Simulation summary

Hf₀.₅Zr₀.₅O₂ in the polar orthorhombic Pca2_1 structure with Al replacing 3.12% and Gd replacing 3.12% of the cations, charge-balanced by vacancies on 1.56% of the O sites, stress-free, one quasi-random Hf15Zr15AlGdO63 cell / r2SCAN+rVV10 / εr^S (static, mean): 23.2 / static dielectric constant along the long a axis at fixed strain: 19.4 / static dielectric constant along b at fixed strain: 24.7 / static dielectric constant along the polar c axis at fixed strain: 25.4
BaZrO₃ (perovskite, 8 f.u.) with 1 Zn-for-Zr and 2 Ta-for-Zr substitutions, lowest arrangement found, stress-free, space group P4/m / GGA-PBEsol (remark: not checked against measurements) / lowest zone-centre optical mode frequency (40-atom cell, LO–TO splitting neglected): 37 cm⁻¹ / highest optical phonon frequency at q = 0 (40-atom cell, no non-analytical correction): 811 cm⁻¹
hafnium on the silicon site near the SiO₂/Si₃N₄ interface, 1.3 Å into the amorphous SiO2 from interface 2, at a site bonded to 1 N + 3 O / HSE (remark: one site in one model; shallow levels aren't counted) / stable charge q between the valence and conduction band edges of a-Si₃N₄: 0.00 e
reaction AlH3(N(CH3)3)* → AlH3* + N(CH3)3* on Al/Ni-terminated NiAl(110) precovered with 3.2 PF3 per nm², 0.94 nm² cell / RPBE//rev-vdW-DF2 (remark: no saddle was found on the path; the clean surface's value is doubtful) / change in peak energy of the proposed reaction pathway from the clean surface, both referenced to the gas phase: 0.20 eV
Si(111):H (1 H per top Si), etch step (*Si)SiBr3 + H(g) → *Si• + SiHBr3(g) (H• breaking the last Si-Si back bond), 1.15 nm² cell / r2SCAN+rVV10 (remark: this method missed its lab check on barriers; for an etchant aimed at that atom, though a free one may go elsewhere; no saddle was found; semilocal DFT tends to lower or remove radicals' barriers) / activation energy relative to the start of the reaction path: 0.00 eV / max(E_later − E_earlier) over all pairs of states on the reaction pathway, desorption included: 0.32 eV
gaseous BMe(OH)2, name: dihydroxy(methyl)borane / binary-encounter-Bethe (BEB) theory on G0W0 levels//ωB97X-D3(BJ) (remark: not checked against measurements) / total electron impact ionisation cross-section at 200 eV: 7.13 Å² / total electron impact ionisation cross-section at 500 eV: 4.34 Å² / total electron impact ionisation cross-section at 1000 eV: 2.67 Å²
amorphous gallium-zinc oxide (2:1 Ga:Zn), O atom (bonded to 1 Ga and 2 Zn; 2.74 Å from the defect) at an O vacancy with one H 4.1 Å away (charge -1; as H on metal; the missing O was bonded to 2 Ga and 1 Zn; the metals nearest to the vacant site are Zn at 1.3 Å, Ga at 1.4 Å, Ga at 2.5 Å, Ga at 3.3 Å and Ga at 3.7 Å) / LAK on r2SCAN geometries (remark: such values missed their lab check; a learned potential made the glass; metals trap two of the electrons; includes a lasting rearrangement of the glass) / electric quadrupole coupling constant C_Q of the O-17 nucleus: 4.71 MHz
Zn2SnO4 (space group P4122), interstitial C / HSE (remark: a lower state may be missing; the host's gap may be too narrow; this method missed its lab check) / transition level ε(4+/2+) measured from the VBM: 2.17 eV / transition level ε(4+/2+) measured down from the CBM: 1.14 eV / transition level ε(2+/0) measured from the VBM: 3.05 eV / transition level ε(2+/0) measured down from the CBM: 0.26 eV